## crystalline MoC on an a-Al2O3 substrate, with 4.5 interfacial O atoms per nm²
DFT (r2SCAN) results
remark: a learned potential made the glass; this method failed its lab check
effective work function: 4.484 eV

## Nb3Mg on an a-SiO2 substrate
DFT (r2SCAN) results
remark: a learned potential made the glass
effective work function: 3.327 eV
work function Φ of the detached electrode: 3.370 eV

## largely disordered TcY on an a-Al2O3 substrate
DFT (r2SCAN) results
remark: a learned potential made the glass; this method failed its lab check
effective work function: 3.544 eV

## AgTl on an a-SiO2 substrate
DFT (r2SCAN) results
remark: a learned potential made the glass
effective work function: 3.751 eV
work function Φ of the detached electrode: 3.640 eV
work of separation W_sep without relaxation: 0.150 J/m^2

## Rh3Nb on amorphous Al2O3
DFT (r2SCAN) results
remark: a learned potential made the glass; this method failed a lab check: effective work function on HfO₂
effective work function: 4.562 eV

## crystalline W3AlN4 on an a-Al2O3 substrate, with 7 interfacial O atoms per nm²
DFT (r2SCAN) results
remark: a learned potential made the glass; this method failed its lab check
effective work function: 5.227 eV

## crystalline HfW on an a-Al2O3 substrate, with 2 interfacial O atoms per nm²
DFT (r2SCAN) results
remark: a learned potential made the glass; this method failed its lab check
effective work function: 3.862 eV

## RhSc on an a-HfO2 substrate
DFT (r2SCAN) results
remark: a learned potential made the glass; this method failed a lab check: effective work function on HfO₂
effective work function: 3.693 eV

## Tl3Lu on amorphous HfSiO4
DFT (r2SCAN) results
remark: a learned potential made the glass; this method failed a lab check: effective work function on HfO₂
effective work function: 3.803 eV

## Ta3Be on an a-HfO2 substrate
DFT (r2SCAN) results
remark: a learned potential made the glass; this method failed a lab check: effective work function on HfO₂
effective work function: 3.746 eV

## WY on an a-HfO2 substrate
DFT (r2SCAN) results
remark: a learned potential made the glass; this method failed a lab check: effective work function on HfO₂
effective work function: 3.368 eV

## crystalline Ti on an a-HfO2 substrate, with 2 interfacial O atoms per nm²
DFT (r2SCAN) results
remark: a learned potential made the glass; this method failed its lab check
effective work function: 3.589 eV

## In3Cd on an a-SiO2 substrate
DFT (r2SCAN) results
remark: a learned potential made the glass
effective work function: 3.971 eV
work function Φ of the detached electrode: 4.014 eV
work of separation W_sep without relaxation: 0.101 J/m^2

## crystalline Mo3TaN4 on an a-ZrO2 substrate, with 4.5 interfacial O atoms per nm²
DFT (r2SCAN) results
remark: a learned potential made the glass; this method failed its lab check
effective work function: 4.792 eV

## crystalline Ti3ZrN4 on an a-ZrO2 substrate
DFT (r2SCAN) results
remark: a learned potential made the glass; this method failed its lab check
effective work function: 3.815 eV

## crystalline AuRu on an a-HfSiO4 substrate, with 7 interfacial O atoms per nm²
DFT (r2SCAN) results
remark: a learned potential made the glass; this method failed its lab check
effective work function: 6.334 eV

## crystalline Ag on an a-Al2O3 substrate, with 2 interfacial O atoms per nm²
DFT (r2SCAN) results
remark: a learned potential made the glass; this method failed its lab check
effective work function: 5.277 eV

## Al3In on an a-Al2O3 substrate
DFT (r2SCAN) results
remark: a learned potential made the glass; this method failed a lab check: effective work function on HfO₂
effective work function: 3.687 eV

## Zn3La on an a-ZrO2 substrate
DFT (r2SCAN) results
remark: a learned potential made the glass; this method failed a lab check: effective work function on HfO₂
effective work function: 3.636 eV

## Sr3Co on an a-ZrO2 substrate
DFT (r2SCAN) results
remark: a learned potential made the glass; this method failed a lab check: effective work function on HfO₂
effective work function: 3.539 eV

## crystalline Mo3VC4 on an a-ZrO2 substrate, with 4.5 interfacial O atoms per nm²
DFT (r2SCAN) results
remark: a learned potential made the glass; this method failed its lab check
effective work function: 4.263 eV

## crystalline TaC on an a-HfO2 substrate, with 2 interfacial O atoms per nm²
DFT (r2SCAN) results
remark: a learned potential made the glass; this method failed its lab check
effective work function: 4.498 eV

## Be3Os on an a-ZrO2 substrate
DFT (r2SCAN) results
remark: a learned potential made the glass; this method failed a lab check: effective work function on HfO₂
effective work function: 3.750 eV

## crystalline MoNbC2 on an a-ZrO2 substrate
DFT (r2SCAN) results
remark: a learned potential made the glass; this method failed its lab check
effective work function: 4.122 eV

## crystalline NbTa on an a-Al2O3 substrate, with 2 interfacial O atoms per nm²
DFT (r2SCAN) results
remark: a learned potential made the glass; this method failed its lab check
effective work function: 3.877 eV

## crystalline Hf3NbN4 on an a-Al2O3 substrate, with 4.5 interfacial O atoms per nm²
DFT (r2SCAN) results
remark: a learned potential made the glass; this method failed its lab check
effective work function: 4.608 eV

## crystalline Ni3Ir on an a-ZrO2 substrate, with 7 interfacial O atoms per nm²
DFT (r2SCAN) results
remark: a learned potential made the glass; this method failed its lab check
effective work function: 5.603 eV

## crystalline V3TaN4 on an a-Al2O3 substrate, with 7 interfacial O atoms per nm²
DFT (r2SCAN) results
remark: a learned potential made the glass; this method failed its lab check
effective work function: 6.221 eV

## largely disordered Mo3Ca on an a-ZrO2 substrate, with 7 interfacial O atoms per nm²
DFT (r2SCAN) results
remark: a learned potential made the glass; this method failed its lab check
effective work function: 3.487 eV

## Ir3Ru on an a-ZrO2 substrate
DFT (r2SCAN) results
remark: a learned potential made the glass; this method failed a lab check: effective work function on HfO₂
effective work function: 4.730 eV

## crystalline W3ZrN4 on an a-Al2O3 substrate
DFT (r2SCAN) results
remark: a learned potential made the glass; this method failed its lab check
effective work function: 4.730 eV

## crystalline TaVC2 on an a-HfO2 substrate, with 4.5 interfacial O atoms per nm²
DFT (r2SCAN) results
remark: a learned potential made the glass; this method failed its lab check
effective work function: 4.088 eV